DFT results

| Compound | Space group | Theory | Energy separation to the next valence band of the same spin [eV] |
|---|---|---|---|
| BaMoO$_{3}$ | No. 8 | r2SCAN+U | 0.46 |